When tetragonal NaLi3Au2In2 (space group P-4m2, #115) is calculated with r²SCAN, the magnetic moment is 0.0 μB per atom. When cubic CaTi2Al20 (space group Fd-3m, #227) is calculated with r²SCAN, the magnetic moment is 0.0 μB per atom. We ran r²SCAN on tetragonal MgHgCd (space group I4mm, #107) and found that its magnetic moment is 0.0 μB per atom. When ZrNF (space group R-3m) is calculated with r²SCAN, the magnetic moment is 0.0 μB per atom. We ran r²SCAN on KNaH2 (space group R-3m) and found that its magnetic moment is 0.0 μB per atom. We ran r²SCAN on hexagonal KLa2PaO6 (space group P63/mmc, #194) and found that its magnetic moment is 0.0 μB per atom. When cubic AgTe3 (space group Im-3m, #229) is calculated with r2SCAN+rVV10, the magnetic moment is 0.0 μB per atom. We ran r2SCAN+rVV10 on hexagonal BaAgBi (space group P63/mmc, #194) and found that its magnetic moment is 0.0 μB per atom.